Computed values

According to r²SCAN, a (110) slab of Cu(BF<sub>4</sub>)F [C2/c] has a surface energy γ of 0.17 J/m². According to r2SCAN+rVV10, a (10-1) slab of Sc<sub>3</sub>Bi<sub>2</sub>Te [C2/m] has a surface energy γ of 0.59 J/m².